Task: estimate the HSE result for a (110)-oriented slab of Pt<sub>5</sub>Co (film thickness ~8 Å, {100}-oriented with respect to the parent cubic axes, Ni in place of the outermost Co).
Answer: magnetization M 0.5 Bohr magnetons per atom

Q: What does r²SCAN give for a (11-20)-oriented slab of PtSrAs (roughly 11 angstroms thick, using the ordered phase's crystallographic axes, outermost strontium atoms replaced by sodium)?
A: The calculated energy band gap is 0.0 eV.

Task: estimate the r2SCAN+D3(BJ) result for S<sub>Br</sub> in a sheet of Sr<sub>2</sub>SeBr<sub>2</sub> (sublattice concentration 1/14).
Answer: total magnetic moment per cell 1 Bohr magnetons and largest single-site spin moment (m<sub>max</sub>) 0.727 Bohr magnetons

Task: estimate the PET-OMat-S (machine-learned potential) result for orthorhombic YLa<sub>3</sub>Sb<sub>4</sub> [Cmmm].
Answer: compression modulus 51 GPa